Computed values

We ran r²SCAN on an O atom (bonded to 4 In at 2.07 to 2.30 Å) in amorphous In-Ga-Zn oxide (In:Ga:Zn = 10:1:1) (defect-free, quenched sample 2) (remark: such values missed their lab check; a learned potential made the glass) and found that its NQCC C_Q for ¹⁷O is 1.35 MHz and its quadrupolar asymmetry parameter η_Q is 0.86.